Formula & Symmetry & Theory & Result \\
\hline
CrCd2Rb3Cl9 & C2/m, No. 12 & DFT-HSE06 & calculated minimum vertical gap between the valence and conduction bands 2.23 eV \\
Nb2SnBaO8 & C2/m, No. 12 & DFT-HSE06 & calculated minimum vertical gap between the valence and conduction bands 6.03 eV; calculated band gap in the presence of spin-orbit coupling 5.81 eV; calculated direct band gap with SOC 6.03 eV \\
Mg3Li2Si2 & R3m, No. 160 & DFT-HSE06 & calculated minimum vertical gap between the valence and conduction bands 1.15 eV; calculated band gap in the presence of spin-orbit coupling 0.37 eV \\
Tl3KCs2F6 & C2/m, No. 12 & DFT-HSE06 & calculated minimum vertical gap between the valence and conduction bands 4.61 eV; calculated band gap in the presence of spin-orbit coupling 4.39 eV; calculated direct band gap with SOC 4.41 eV \\
MnBaLi3N3 & R-3, No. 148 & DFT-HSE06 & calculated minimum vertical gap between the valence and conduction bands 2.28 eV \\
NaRbCsAs & P-3m1, No. 164 & DFT-HSE06 & calculated minimum vertical gap between the valence and conduction bands 0.86 eV; calculated band gap in the presence of spin-orbit coupling 0.79 eV \\
TlSO5H & P1, No. 1 & DFT-HSE06 & calculated minimum vertical gap between the valence and conduction bands 3.14 eV; calculated band gap in the presence of spin-orbit coupling 3.14 eV; calculated direct band gap with SOC 3.14 eV \\
Zr3PS3 & I4132, No. 214 & DFT-r2SCAN & calculated minimum vertical gap between the valence and conduction bands 0.38 eV \\
C15H11Cl2NO2 & P-1, No. 2 & DFT-HSE06 & calculated minimum vertical gap between the valence and conduction bands 3.40 eV; calculated band gap in the presence of spin-orbit coupling 3.17 eV \\
PdPbRb2F6 & Fm-3m, No. 225 & DFT-r2SCAN & calculated minimum vertical gap between the valence and conduction bands 1.79 eV; calculated band gap in the presence of spin-orbit coupling 1.69 eV \\
Al2GaSb3 & Cc, No. 9 & DFT-HSE06 & calculated minimum vertical gap between the valence and conduction bands 1.59 eV; calculated band gap in the presence of spin-orbit coupling 1.36 eV; calculated direct band gap with SOC 1.36 eV \\
CrLiN2 & Pna21, No. 33 & DFT-HSE06 & calculated minimum vertical gap between the valence and conduction bands 0.39 eV \\
AuRbSe & Cmcm, No. 63 & DFT-HSE06 & calculated minimum vertical gap between the valence and conduction bands 2.99 eV; calculated band gap in the presence of spin-orbit coupling 2.55 eV; calculated direct band gap with SOC 2.88 eV \\
K2La2O7B2 & P21/c, No. 14 & DFT-HSE06 & calculated minimum vertical gap between the valence and conduction bands 5.89 eV; calculated band gap in the presence of spin-orbit coupling 5.87 eV \\
Ba2CrO4 & Pnma & DFT-HSE06 & calculated minimum vertical gap between the valence and conduction bands 3.27 eV \\
NaFe(PO4)F & C2/c & DFT-HSE06 & calculated minimum vertical gap between the valence and conduction bands 3.67 eV \\
Tl2TiB2O6 & R-3m, No. 166 & DFT-HSE06 & calculated minimum vertical gap between the valence and conduction bands 3.88 eV; calculated band gap in the presence of spin-orbit coupling 3.75 eV; calculated direct band gap with SOC 3.88 eV \\
Tl3Ca2Cl7 & Cmmm & DFT-HSE06 & calculated minimum vertical gap between the valence and conduction bands 4.32 eV; calculated band gap in the presence of spin-orbit coupling 3.95 eV; calculated direct band gap with SOC 4.08 eV \\
RbTlSiTe2S & C2/m & DFT-HSE06 & calculated minimum vertical gap between the valence and conduction bands 2.32 eV; calculated band gap in the presence of spin-orbit coupling 2.10 eV; calculated direct band gap with SOC 2.16 eV \\
LiNa3F4 & Cmmm, No. 65 & DFT-HSE06 & calculated minimum vertical gap between the valence and conduction bands 9.01 eV; calculated band gap in the presence of spin-orbit coupling 8.99 eV \\
Sn2CdO2BrCl & Cm, No. 8 & DFT-HSE06 & calculated minimum vertical gap between the valence and conduction bands 2.98 eV; calculated band gap in the presence of spin-orbit coupling 2.82 eV; calculated direct band gap with SOC 2.96 eV \\
CaFr2I2Cl2 & I4/mmm, No. 139 & DFT-HSE06 & calculated minimum vertical gap between the valence and conduction bands 5.20 eV; calculated band gap in the presence of spin-orbit coupling 4.81 eV; calculated direct band gap with SOC 4.81 eV \\
Zn2Sr2Sb3 & C2/m, No. 12 & DFT-HSE06 & calculated minimum vertical gap between the valence and conduction bands 0.43 eV; calculated band gap in the presence of spin-orbit coupling 0.30 eV; calculated direct band gap with SOC 0.37 eV \\
Mg11Cu2O13 & C2/m, No. 12 & DFT-HSE06 & calculated minimum vertical gap between the valence and conduction bands 3.66 eV \\
V2Cu2BaO8 & I-42d, No. 122 & r²SCAN+U & calculated minimum vertical gap between the valence and conduction bands 2.18 eV \\
CuBa2F6 & I4/mmm, No. 139 & DFT-HSE06 & calculated minimum vertical gap between the valence and conduction bands 4.36 eV \\
K3Na(SeO3)2 & P-3m1 & DFT-HSE06 & calculated minimum vertical gap between the valence and conduction bands 5.75 eV; calculated band gap in the presence of spin-orbit coupling 5.55 eV \\
ScBiBa2S5 & Cmc21, No. 36 & DFT-HSE06 & calculated minimum vertical gap between the valence and conduction bands 1.62 eV; calculated band gap in the presence of spin-orbit coupling 1.42 eV; calculated direct band gap with SOC 1.43 eV \\
GaSF & Pnnm, No. 58 & DFT-HSE06 & calculated minimum vertical gap between the valence and conduction bands 4.42 eV; calculated band gap in the presence of spin-orbit coupling 4.42 eV \\
NaKRbAs & P-3m1, No. 164 & DFT-HSE06 & calculated minimum vertical gap between the valence and conduction bands 0.74 eV; calculated band gap in the presence of spin-orbit coupling 0.67 eV \\
C24H16Cu2FeI4N8 & P-1, No. 2 & DFT-HSE06 & calculated minimum vertical gap between the valence and conduction bands 3.15 eV; calculated band gap in the presence of spin-orbit coupling 3.12 eV; calculated direct band gap with SOC 3.14 eV \\
CaK4Cl6 & R-3c, No. 167 & DFT-HSE06 & calculated minimum vertical gap between the valence and conduction bands 6.62 eV; calculated band gap in the presence of spin-orbit coupling 6.58 eV \\